crystal & system & method & remark & jump length across the barrier [Å] & Δr$_{max}$ of the glass atoms (initial to final state of the jump) [Å] & diffusion barrier of that individual hop from its less stable site, with coarser settings [eV] & E$_m$ of that single hop from its lower-energy site (coarser settings) [eV] \\
\hline
sp²-bonded a-BN & one Ar atom, passing through the bottleneck of one cell (ring of 8 B and 8 N), centred 1.28 Å from the nearest atom of the undeformed glass, tightest contact Ar to B at 2.43 Å & r²SCAN+rVV10 & the glass is a bond-switching model; bonds of the glass change & 7.7 & 0.2 & 1.82 & 2.32 \\
a-SiO$_2$ with a low mass density & one Ar atom, at one supercell's bottleneck, ringed by 9 Si and 9 O atoms and centred 2.61 Å from the nearest atom of the empty host, with a closest Ar–O contact of 2.83 Å & r²SCAN+rVV10 & the glass is a bond-switching model & 4.5 & 0.0 & 0.31 & 0.31 \\
hydrogenated amorphous SiC with 42 atomic percent hydrogen (simulated as Si$_{40}$C$_{44}$H$_{60}$) & one Kr atom, diffusion bottleneck in a single cell, its center 1.01 Å from the closest atom of the guest-free glass, closest contact d(Kr–H) = 2.29 Å & r²SCAN+rVV10 & the glass is a bond-switching model & 6.7 & 0.7 & 1.54 & 3.00 \\
amorphous phase of AlN & one He atom, passing through the bottleneck of one cell (ring of 4 Al and 4 N), centred 1.26 Å from the nearest atom of the undeformed glass, tightest contact He to Al at 2.00 Å & r²SCAN+rVV10 & a learned potential made the glass; bonds of the glass change & 5.1 & 0.7 & 1.31 & 1.88 \\
OSG network (SiCOH) of composition Si$_{30}$C$_{10}$O$_{55}$H$_{30}$ with a third as many CH3 groups as silicon atoms & one HCl molecule, diffusion bottleneck in a single cell, its center 1.13 Å from the closest atom of the guest-free glass, closest contact d(H–O) = 1.73 Å & r²SCAN+rVV10 & the glass is a bond-switching model; the top is approximate, as no saddle converged & 6.9 & 1.6 & 0.46 & 0.80 \\
amorphous phase of HfSiO$_4$ & one Ar atom, at the bottleneck of one simulation cell, within a ring of 3 Hf, 4 Si and 7 O, centered 1.53 Å from the nearest atom of the unperturbed glass, shortest contact Ar···O 2.58 Å & r²SCAN+rVV10 & a learned potential made the glass & 4.6 & 0.6 & 1.56 & 2.21 \\
amorphous SiO$_2$ with one OH group per six Si atoms (Si$_{36}$O$_{75}$H$_6$ model) & one Kr atom, at one supercell's bottleneck, ringed by 9 Si and 9 O atoms and centred 2.09 Å from the nearest atom of the empty host, with a closest Kr–O contact of 2.74 Å & r²SCAN+rVV10 & the glass is a bond-switching model & 4.7 & 0.8 & 0.52 & 2.06 \\
x = 1.75 composition of a-SiOₓ modeled by Si$_{40}$O$_{70}$ & one Ar atom, at one supercell's bottleneck, ringed by 8 Si and 7 O atoms and centred 2.54 Å from the nearest atom of the empty host, with a closest Ar–O contact of 2.77 Å & r²SCAN+rVV10 & the glass is a bond-switching model & 5.1 & 0.1 & 0.61 & 0.75 \\
amorphous phase of Ta$_2$O$_5$ & one Ar atom, at one supercell's bottleneck, ringed by 5 Ta and 5 O atoms and centred 1.99 Å from the nearest atom of the empty host, with a closest Ar–O contact of 2.47 Å & r²SCAN+rVV10 & a learned potential made the glass; bonds of the glass change & 2.9 & 1.3 & 0.43 & 2.21 \\
organosilicate glass (SiCOH) with two methyl groups to three Si (modelled as Si27C18O45H54) & one HCl molecule, at one cell's bottleneck, centred 2.34 Å from the nearest atom of the undisturbed glass, closest contact H to H 1.97 Å & r²SCAN+rVV10 & the glass is a bond-switching model; one of the path's saddles is unconfirmed, so the barrier may be too low; a lower path may be missing; the top is approximate, as no saddle converged & 2.0 & 0.9 & 0.02 & 0.07 \\
amorphous phase of Si$_4$O$_5$N$_2$ & one CO2 molecule, at the bottleneck of one simulation cell, within a ring of 8 Si, 3 N and 5 O, centered 1.88 Å from the nearest atom of the unperturbed glass, shortest contact C···O 2.39 Å & r²SCAN+rVV10 & a learned potential made the glass; for the intact gas, which may also react with the glass & 4.2 & 0.6 & 0.32 & 1.16 \\